Calculations on the Ti3GaC (001) surface in Cmcm (Ti-terminated, with C beneath) with r2SCAN yield a work function of 3.8 eV.
Calculations on a vacant Hf site in Ba2Hf3O8 in C2/m (Wyckoff position 4h (0, 0.26, 0.5)) with r2SCAN with HSE06 band edges (remark: further charges may be stable) yield a transition level above valence band (0/-1) of 1.64 eV, a transition level below conduction band (0/-1) of 4.07 eV, a transition level above valence band (-3/-4) of 2.40 eV and a transition level below conduction band (-3/-4) of 3.31 eV.